With r²SCAN+rVV10 with HSE06 band edges, we obtain for the RbN3(100) [I4/mcm]/BiVO4(110) [C2/c] heterojunction a VBM of RbN3 relative to BiVO4 of 0.391 eV and a CBM of RbN3 relative to BiVO4 of 2.81 eV.

With HSE06 + SOC, we obtain for the AlAs/GaAs0.8125Sb0.1875 heterojunction, strained to GaAs (001) a CBM of GaAs0.8125Sb0.1875 relative to AlAs of -0.0795 eV, a VBM of AlAs relative to GaAs0.8125Sb0.1875 of -0.903 eV, a calculated Eg(AlAs) of 1.97 eV and a calculated Eg(GaAs0.8125Sb0.1875) of 0.989 eV.